Crystal	Space group	Case	Functional	Static SCPH frequency of the lowest zone-center optical mode at 300 K using an MLIP [cm-1]
Th16As2O29	I-42m	temperature: 300	PET-MAD, anharmonic (SCPH), static frequency at 300 K, on a structure that the potential relaxed and DFT didn't	-32